Simulation summary

Q: What does r2SCAN+rVV10 give for YMn2Ge2 (No. 139)?
A: The volume is 17.8 Å³/atom.

Task: estimate the DFT (r2SCAN) result for BaPd2Cu3 (No. 191).
Answer: bulk modulus 95 GPa

Task: estimate the hybrid DFT (HSE06) result for Hg2S (Pnma).
Answer: computed least direct gap 1.14 eV

Q: What does r2SCAN+rVV10 give for Pb2ScTaO6 (No. 146)?
A: The net moment is 0.00 μB/atom.

Q: What does DFT (PBE) give for Ti3Pb (No. 221)?
A: The volume is 18.7 Å³/atom.

Experiment gives Mn2O3 (bixbyite, Ia-3) a formation enthalpy of -959 kJ/mol (298 K).
Q: What does r2SCAN+U give for Mn2O3 (No. 44)?
A: The energy of formation is -1.93 eV/atom.

Q: What does DFT (r2SCAN) give for MgTa2Be3 (P63/mmc)?
A: The energy of formation is 0.04 eV/atom.

Task: estimate the PBEsol+DMFT at 600 K with U = 7 eV, paramagnetic result for MgTiSeCl3 (No. 156) (u: 7.0, double counting: following, kelvin: 600).
Answer: paramagnet's gap by DMFT 0.0 eV, mass enhancement by DMFT 2.2, electronic heat capacity coefficient γ by DMFT, per formula unit 27.1 mJ/(mol K²), paramagnet's largest lasting local moment along one axis by DMFT 0.7 μB and largest instantaneous local moment along one axis by DMFT 1.54 μB